Computed values

| formula | symmetry | system | functional | remark | result |
|---|---|---|---|---|---|
| ScGe2 | Cmcm | - | LDA | - | DOS near EF (about ±0.2 eV) 0.420 states/eV per atom |
| Li2TlAs | Fm-3m | on the lattice of Li2TlSb | HSE06 | doubtful: the gap is so narrow that the bands may be crossed or inverted | theoretical Eg 0.09 eV |
| In3AlN3Sb | #25 | - | PET-OMat-S (machine-learned potential) | - | Voigt–Reuss–Hill shear modulus 37.74 GPa; isotropic Young's modulus in the Voigt–Reuss–Hill (VRH) scheme 99.08 GPa; isotropic Poisson ratio (VRH) 0.313; aggregate compressional wave velocity VP 4.802 km s⁻¹; transverse acoustic velocity vT in polycrystalline form 2.506 km s⁻¹; elastic Debye temperature θD 315.7 K |
| TaCo | #221 | at the lattice parameters of VCo | PBEsol+DMFT | - | theoretical Eg 0.00 eV |
| La2Al2Se3S | #6 | - | PBEsol | doubtful: the cell and its end members may not have kept one structure | LaAlSe2–LaAlS2 mixing energy (P21/m endmembers as reference) 11.40 meV atom⁻¹ |
| ScAg3As2O8 | #12 | uniaxial strain ∥ [010]: +3% | PBEsol | - | strain-induced change in total energy 4.087 meV atom⁻¹; tension-positive uniaxial stress 3.321 GPa |
| LiNbPtZn | #216 | - | rSCAN | - | theoretical Eg (direct) 0.933 eV |
| Ta2AuAl | #123 | - | HSEsol | - | incompressibility 198 GPa |
| orthorhombic MgGeN2 | #33 | - | r²SCAN | - | mean electronic dielectric constant ε∞ 4.641; n_avg (long-wavelength limit, mean over directions) 2.154 |
| BeAgVO4 | I-4 | - | HSE06 | - | formation energy -2.11 eV/atom |
| Hf2B3C | #44 | - | HSE06 | - | DOS near EF (about ±0.2 eV) 0.243 states/eV per atom |
| Ba3GeS3O2 | #35 | - | PBEsol+D3 | doubtful | hole effective mass mh* harmonically averaged over directions 0.564 m_0 |
| Cd2Zn2SSe3 | P3m1 | - | N12-SX | - | theoretical Eg (direct) 1.935 eV |
| ScIr2AuB2 | Cmmm | - | HSE06 | - | formation energy -0.41 eV/atom |
| Ti5In | P-62m | +1% biaxial strain in the (0001) plane, other dimensions held | r²SCAN | - | mean NN distance 2.927 Å; minimum distance from Ti to its nearest neighbors 2.921 Å; longest Ti bond length in the first coordination shell 2.993 Å |
| Ca3PdAs4 | #71 | - | PBEsol+DMFT | - | maximum long-time d-shell magnetic moment in the paramagnetic phase 0.022 μB; largest instantaneous d-shell moment m_inst 0.719 μB; quasiparticle mass enhancement 1.009 |
| Au2CuSbSe4 | #121 | at 1 gigapascals | PBEsol | - | DOS near EF (about ±0.2 eV) 0.453 states/eV per atom |
| Rh2PdZn3 | P4/mmm | at 8 GPa | PBEsol | - | cell volume per atom 12.8 Å³ per atom |
| ScAgSe2 | #12 | - | PET-OMAD-S (machine-learned potential) | - | cell volume per atom 20.8 Å³ per atom |
| HfTiZrPd | #99 | - | r²SCAN | - | calculated density 9.286 g/cm^3; mean NN distance 2.835 Å; a-axis lattice constant 3.215 Å; unit-cell parameter c 7.337 Å; Zr-site bond length averaged over the 14 nearest neighbours 3.185 Å |
| MgCd2Zn2O5 | #160 | - | AM05 | - | me* 0.11 m_0 |
| ordered BaIn0.5Al1.5 | #8 | - | PET-OMat-S (machine-learned potential) | - | frequency of the lowest Γ-point optical mode (negative values denote imaginary frequencies) 67.91 1/cm |
| InSi5 | #123 | at the lattice parameters of InAl5 | BEEF-vdW | - | DOS near EF (about ±0.2 eV) 0.473 states/eV per atom |
| Mg3Hg3S4Te2 | #156 | - | rev-vdW-DF2 | - | formation energy -0.63 eV/atom |
| ScSnSbTe4 | R3m | +2% uniaxial strain along [0001] | r²SCAN+rVV10 | - | frequency of the lowest Γ-point optical mode (negative values denote imaginary frequencies) 32.43 1/cm |
| PtNiTe4 | #12 | - | optB88-vdW | - | DOS near EF (about ±0.2 eV) 0.526 states/eV per atom; Voigt–Reuss–Hill shear modulus 24.34 GPa; isotropic Young's modulus in the Voigt–Reuss–Hill (VRH) scheme 62.48 GPa; isotropic Poisson ratio (VRH) 0.283 |
| fluorite-type CoSi2 | Fm-3m | +2% biaxial strain in the (111) plane | LDA (VWN) | - | DOS near EF (about ±0.2 eV) 0.359 states/eV per atom; mean Fermi velocity ⟨vF⟩ 7.169 10⁵ m/s |
| IrPt | #166 | at the lattice parameters of IrRh | r²SCAN | - | ρph(300 K) in the ab plane 7.275 μΩ cm; ρph(300 K) along c 6.136 μΩ cm; electron-phonon coupling parameter 0.435; electron mean free path λ (300 K) 6.692 nm |
| KNaBa2Br6 | R3 | - | r²SCAN | - | cell volume per atom 39.5 Å³ per atom |
| Mg2AgInSe4 | #121 | (100) plane strained biaxially by +1.5%, remaining dimensions unchanged | PBEsol | - | strain-induced change in total energy 3.784 meV atom⁻¹; half-trace of the in-plane stress tensor (compression negative) 1.468 GPa |
| Cd2Mn3SSe4 | #160 | at the lattice parameters of Cd2Zn3SSe4 | r²SCAN+rVV10 | - | net magnetization 1.50 Bohr magnetons per atom |
| AgLi2LaP2 | #164 | - | PBEsol+D3(BJ) | doubtful: the gap is so narrow that the bands may be crossed or inverted | theoretical Eg (direct) 0.065 eV |